Formula  Space group  Functional  Remark  ΔHf [eV atom⁻¹]
Si₃CO₈  C2, no. 5  HSE  -  -2.39
Pd2Cu3In3  P-62m  GGA-PBEsol  -  -0.18
PdNiGe  P4/nmm, no. 129  LDA  -  -0.51
ordered Hf₀.₅Ti₀.₅SnSeTe₃  P1, no. 1  rVV10  doubtful: it relaxed to a cell whose proportions differ from the given one's by over 8%  -0.44
Ta4P5  I4/m  GGA-PBEsol  -  -0.59
KCaNb2O6  Cmmm  LDA  doubtful: it includes the strain energy of another functional's geometry  -3.15
LaSnO  P4/nmm, no. 129  MACE-MPA-0 (machine-learned potential)  -  -2.31
Ga₃Sb₂  R3̄m, no. 166  HSE  -  0.10